DFT results

compound; symmetry; method; remark; computed band gap [eV]; experiment
Cs2TlLaO4; I-4; HSE06; -; 3.30; -
Li3MgRh2O6; C2/m; HSE06; -; 0.85; -
K2GeO2S; C2/m; HSE06; -; 4.28; -
PrMnSi2; Cmcm; r2SCAN; 4f levels left out; 0.00; -
HoErO2Se; P21/m; HSE06; 4f levels left out; 3.79; -
Rb3NdHo2Te6; C2/m; r²SCAN+rVV10; 4f levels left out; 1.57; -
PtAg4Au; C2/m; r2SCAN; -; 0.00; -
Rb2CuGeCl5; Cmc21; HSE06; -; 2.86; -
LiCuF5; C2/c; r2SCAN; -; 0.81; -
Tl5AmS4; C2/m; HSE06; -; 0.89; -
KNbCl6; C2/c; HSE06; -; 3.23; -
NaCd2PuO6; R3; r2SCAN; -; 1.70; -
Cs3LuAs2; Ibam; HSE06; -; 1.29; -
K2Y(CO3)(PO4); P21/m; r2SCAN; -; 5.14; -
Y(SeO3)F; P21/m; HSE06; -; 5.49; -
TbB12; Fm-3m; r2SCAN; 4f levels left out; 0.00; band gap 0 eV (UB12 type, metallic, no gap)